[DD-PBE0 on HSE06 geometries] silicon (Si), C_i-H_i pair, charge 0, spin 1/2, about C1 symmetry, nucleus: Si with 1 C at 1.91 Å and 3 Si at 2.32 to 2.44 Å, 2.77 Å from the atom with the most spin (remark: the isotropic part lacks core polarization): ²⁹Si isotropic hf coupling (Axx + Ayy + Azz)/3 = -41.4 MHz, A_dip(²⁹Si) (A∥ = A_iso + 2A_dip) = -0.82 MHz